Calculated properties

formula  space group  system  theory  remark  effective mass of electrons [mₑ]
ilmenite-type ZnGeO3  #148  under +1.5% shear between [0001] and [1-100]  AK13  -  0.30
C6H11NS5  #1  -  rVV10  doubtful  2.88
AlSc3O6  #146  at p = 9 GPa  DFT (PBEsol)  doubtful  2.31
SnCuLa3Se7  #173  -  DFT (PBEsol)  -  0.64
half-Heusler PtTiGe  #216  +1.5% [110] uniaxial strain  DFT (r2SCAN)  doubtful  0.57
B6NP4As  #156  -  WC  doubtful: the gap is so narrow that the bands may be inverted  0.30
Pb3STe2  #156  -  PBEsol+D3(BJ)  -  0.32
HgMg7S6Se2  P3m1  -  DFT (r2SCAN)  -  0.31
C6H8Te4  #1  at p = 4 GPa  r2SCAN+rVV10  -  0.73
C6H14O5  #5  at p = 1.5 GPa  DFT (LDA)  -  3.16
Rh3CoSb4S4  #146  -  rSCAN  doubtful  2.29
Hf2N2Se  #194  ε_biax = +0.8% in the (0001) plane  mBJ  -  0.46